Task: estimate the ωB97M-V//r2SCAN+rVV10 with a CCSD(T) cluster correction result for the reaction O-Ru(C5H5)* + N2H4 → O-Ru(NHNH2)* + CpH (co-reactant's ligand exchange; following O-H* + RuCp2 → O-Ru(C5H5)* + CpH; the grafted Ru is bonded to one O and one OH of the surface) on α-cristobalite SiO$_{2}$(101) with single silanols (one OH per surface Si) at 4.9 per nm² (1.63 nm² slab cell) (remark: r2SCAN+rVV10 missed its lab check on barriers; a spin crossing wasn't calculated).
Answer: surface reaction barrier from the adsorbed reactant, E$_{act}$ 1.54 eV and ΔE‡_rev (referenced to an intermediate) 0.59 eV

Task: estimate the r2SCAN+rVV10 result for the etch step (*Si)3Si• + C2F6(g) → (*Si)3SiF + CF3(CF2)(g) (the dangling bond taking F from C2F6) on Si(111), with one F on each top Si atom (1.15 nm² cell) (remark: this method missed its lab check on barriers; semilocal DFT tends to lower or remove radicals' barriers).
Answer: forward activation barrier starting from the adsorbed reactant 1.02 eV, E$_{TS}$ relative to the separated reactants 0.75 eV, E$_{a}$,rev (from the adsorbed products) 1.35 eV and overall barrier height with desorption, max(E$_{j}$ − E$_{i}$) for state j after state i 1.02 eV